GdFe4Al8 (I4/mmm), (101) surface, ending in Al over Fe2Al2 by DFT-r2SCAN → electron work function 4.28 eV